Ca-doped tetragonal (P42/nmc) ZrO$_2$ with Ca on 3.12% of cation sites and compensating vacancies on 1.56% of O sites, film constrained in plane to the (001) net of the polar phase, biaxially strained by -1%, own lowest-energy orientation, alloy modeled by one Zr$_{31}$CaO$_{63}$ SQS; r²SCAN+rVV10; effective coordination number (ECN) of Ca 6.7; average first-shell bond length of Ca 2.311 Å; effective coordination number (ECN) of Zr 6.6; average first-shell bond length of Zr 2.148 Å; effective coordination number (ECN) of O 3.4; average first-shell bond length of O 2.151 Å
cubic copper [Fm$\bar{3}$m], under uniaxial tension along [110], all other stress components relaxed; DFT (r2SCAN); Cauchy stress at 10% tensile strain 4.75 GPa